Computed values

r²SCAN run on low-density amorphous InGaZnO4 (4.75 g/cm³), O atom (bonded to 2 In and 1 Ga; 2.82 Å from the defect) at an O vacancy (charge 0; the missing O was bonded to 2 Ga and 1 Zn; nearest metals Zn at 1.3 Å, Ga at 1.6 Å, Ga at 1.7 Å, Ga at 3.5 Å and In at 3.8 Å) (remark: such values missed their lab check; a learned potential made the glass; the sign means little, as η is near 1) finished: electric quadrupole coupling constant C_Q of the O-17 nucleus = 4.55 MHz, asymmetry parameter of the nuclear quadrupole interaction = 0.94
LAK on r²SCAN geometries run on amorphous In-Ga-Zn-O (In:Ga:Zn = 4:2:3), O atom (bonded to 1 In and 2 Zn; 3.02 Å from the defect) at an O vacancy holding one H (charge +1; as H on metal; the missing O was bonded to 1 In, 1 Ga and 2 Zn; nearest metals Zn at 1.8 Å, Zn at 2.1 Å, In at 2.5 Å, Ga at 2.9 Å and Zn at 3.4 Å) (remark: such values missed their lab check; a learned potential made the glass; the sign means little, as η is near 1) finished: electric quadrupole coupling constant C_Q of the O-17 nucleus = 4.03 MHz
HSE06 on r²SCAN geometries run on amorphous In-Ga-Zn oxide (In:Ga:Zn = 2:1:1), O atom (bonded to 1 In, 1 Ga and 2 Zn; to 1 In and 2 Zn without the defect; 3.82 Å from the defect) at interstitial H (charge -1; as H on metal; nearest metals Zn at 1.6 Å, In at 1.8 Å, In at 3.2 Å, In at 3.4 Å and Ga at 3.5 Å) (remark: such values missed their lab check; a learned potential made the glass; usually not the lowest form at this charge; includes a lasting rearrangement of the glass) finished: electric quadrupole coupling constant C_Q of the O-17 nucleus = 1.31 MHz